Computed values

the aqueous cleavage of the Si-O bond of Si(OH)F2-OSiH3 (a cluster model of SiO2) by acid hydrolysis with H3O⁺, no further explicit waters, etchant at 1 mol/L, associative path by ωB97M-V/SMD//B3LYP-D4 (remark: this method missed its lab check; with so few waters the separated reactants lie too high, so the etchant seems too reactive) -> free energy of the pre-reaction complex with respect to the isolated reactants at 25 °C 11.7 kJ mol⁻¹, Gibbs free energy of the first transition state (Si-O bond formation and H transfer) relative to the separated reactants at 25 °C 94.6 kJ mol⁻¹, free energy of the adduct intermediate relative to the isolated reactants at 25 °C 58.9 kJ mol⁻¹, G_rel of transition state 2 (H transfer and Si–O bond rupture, 25 °C, zero at the isolated reactants) 91.3 kJ mol⁻¹, ΔG of the product complex vs. separated reactants (25 °C) 47.5 kJ mol⁻¹
the aqueous oxidation of the Si-C bond of Si(OSiH3)(OH)2-CH3 (a cluster model of a low-k organosilicate) by H2O2, 3 further explicit waters, etchant at 1 mol/L, multistep oxidation by LC-ωPBE-D3(BJ)/SMD//B3LYP-D4 (remark: this method missed its lab check) -> free energy of the pre-reaction complex with respect to the isolated reactants at 25 °C 21.2 kJ mol⁻¹, free energy of the adduct intermediate relative to the isolated reactants at 25 °C 101.9 kJ mol⁻¹, Gibbs energy of the second transition state relative to the separated reactants (C-O forms, Si-C breaks and O-O breaks, 25 °C) 195.7 kJ/mol, ΔG of the product complex vs. separated reactants (25 °C) -316.8 kJ mol⁻¹